{"compound": "CsCdZn3As3", "space_group": "Pmm2, #25", "system": "neutral native Zn interstitial (Zn_{i}), 32-atom cell", "method": "r2SCAN meta-GGA", "maximum atomic displacement in the host lattice [Å]": 0.273}
{"compound": "Sc4PtAu3", "space_group": "Pmmm, #47", "system": "neutral Au on the Sc site (Au_{Sc}) (next to 8 Au), 32-atom cell, from the pure elements", "method": "HSE06 hybrid DFT", "remark": "doubtful: it includes the strain energy of another functional's geometry", "formation energy E_f [eV]": 0.63}
{"compound": "Cd2Hg2Zn3Te7", "space_group": "Cm", "method": "r2SCAN meta-GGA", "computed largest energy gap near the Fermi level [eV]": 0.573, "computed gap between the highest occupied and lowest unoccupied levels [eV]": 0.573}
{"compound": "La3Pt2Cu2Ge4", "space_group": "Immm", "system": "neutral La interstitial, 33-atom cell, from the pure elements", "method": "PET-OMat-S (machine-learned potential)", "formation energy E_f [eV]": 2.50}
{"compound": "CsAuS", "space_group": "Cmcm", "system": "Sb substituting for S, 1 in 8", "method": "HSEsol", "computed largest energy gap near the Fermi level [eV]": 1.346, "computed gap between the highest occupied and lowest unoccupied levels [eV]": 1.121, "total magnetization of the cell [μ_B]": 1, "maximum atom-resolved spin moment [μ_B]": 0.441}
{"compound": "MoVSe2Te2", "space_group": "Pm, #6", "method": "rVV10", "magnetic moment per atom [μ_B/atom]": 0.12}
{"compound": "Zr5TiIr2", "space_group": "P-4m2, #115", "method": "PET-OMat-S (machine-learned potential)", "remark": "doubtful: the cell and its end members may not have kept one structure", "energy relative to the composition-weighted average of Ti3Ir and Zr3Ir in their Pm-3n forms [meV atom⁻¹]": 23.09}
{"compound": "Pd6Au5In", "space_group": "Immm, #71", "method": "PET-OMat-S (machine-learned potential)", "minimum optical phonon frequency ω_min at the Γ point (imaginary modes negative) [cm-1]": 58.11}
{"compound": "SrCaGaSi", "space_group": "Amm2, #38", "system": "neutral vacant Sr site (Va_{Sr}), 28-atom cell", "method": "HISS", "N(E) within ~0.4 eV of EF [states/eV per atom]": 0.298}
{"compound": "Nb4W2C5", "space_group": "C2", "system": "Se substituting for C (site 4 of 5), 1 in 15", "method": "r2SCAN meta-GGA", "a [Å]": 5.502, "b [Å]": 9.455, "lattice constant c [Å]": 5.479, "mean distance between the dopant and its 6 nearest neighbours [Å]": 2.533, "volume change per atom [%]": 3.120}
{"compound": "H2I3", "space_group": "Fdd2, #43", "system": "S dopant on an I site (S_{I}) (site 1 of 2), 1 in 18", "method": "HSE06+D3(BJ)", "remark": "doubtful: it includes the strain energy of another functional's geometry", "ΔE_sub [eV]": 1.49}
{"compound": "CoGa4Al", "space_group": "I4/mcm", "system": "neutral Ga vacancy, 24-atom cell", "method": "HISS+SOC", "N(E) within ~0.4 eV of EF [states/eV per atom]": 0.283}
{"compound": "CsHgBrI2", "space_group": "P21/m, #11", "system": "(010)-oriented surface, 6.7 Å film", "method": "GGA-PBEsol", "computed minimum direct band gap [eV]": 2.683}
{"compound": "GaNbO4", "space_group": "P2/c, #13", "system": "(001)-oriented surface, 9.9 Å film", "method": "GGA-PBEsol", "computed VBM–CBM gap [eV]": 2.58}
{"compound": "WMoS3Se", "space_group": "P2/m, #10", "method": "HSE12s", "computed minimum direct band gap [eV]": 1.815}
{"compound": "zircon-type BiVO4", "system": "Br dopant on an O site (Br_{O}), 1 in 24", "method": "HSE06 hybrid DFT", "ΔE_sub [eV]": 2.87}